| Crystal | Symmetry | Functional | Remark | Energy of mixing from AuAl and AgAl in the P4/nmm structure [meV/atom] |
|---|---|---|---|---|
| Ag3AuAl4 | I4mm | PBEsol | doubtful: the cell and its end members may not have kept one structure | 3.771 |
| AgAuAl2 | P4mm | PET-OMAD-S (machine-learned potential) | doubtful: the cell and its end members may not have kept one structure | 3.072 |